## α-cristobalite SiO₂(101) surface with 4.9 single silanols/nm², etch step (*O)2SiF2 + COF2(g) → (*O)SiF3 + *OCOF (COF2 breaking the Si-O back bond; once the site has reacted with 1 HF), in-plane cell area of 1.63 nm²
RPBE//r2SCAN+rVV10 results
remark: r2SCAN+rVV10 missed its lab check on barriers
activation barrier relative to the adsorbed reactants: 2.24 eV
E(TS) − E(separated reactants): 2.24 eV
back-reaction barrier: 1.69 eV